Computed values

Calculations on P at a vacancy trap site in copper (Fm3̄m, no. 225) with PBEsol on rescaled r2SCAN geometries (remark: not checked against measurements) yield a log10 of the vacancy-to-host-atom ratio at which half of the phosphorus is trapped at 100 °C of -49.6, a log10 of the vacancy-to-host-atom ratio at which half of the phosphorus is trapped at 400 °C of -27.4 and a log10 of the vacancy-to-host-atom ratio at which half of the phosphorus is trapped at 800 °C of -17.1.
With r²SCAN, we obtain for one P atom captured by the Al monovacancy in nickel monoaluminide (Pm3̄m, no. 221) (remark: not checked against measurements; the lone vacancy reconstructs, with one Ni atom moved from its own site to a site of Al) a log10 of the vacancy-to-host-atom ratio at which half of the phosphorus is trapped at 100 °C of -72.0, a log10 of the vacancy-to-host-atom ratio at which half of the phosphorus is trapped at 400 °C of -39.3 and a log10 of the vacancy-to-host-atom ratio at which half of the phosphorus is trapped at 800 °C of -24.2.
With PBEsol on rescaled r2SCAN geometries, we obtain for one P atom captured by the Cu monovacancy in copper dialuminide (I4/mcm, no. 140) (remark: not checked against measurements) a log10 of the vacancy-to-host-atom ratio at which half of the phosphorus is trapped at 100 °C of -20.7, a log10 of the vacancy-to-host-atom ratio at which half of the phosphorus is trapped at 400 °C of -11.6 and a log10 of the vacancy-to-host-atom ratio at which half of the phosphorus is trapped at 800 °C of -7.4.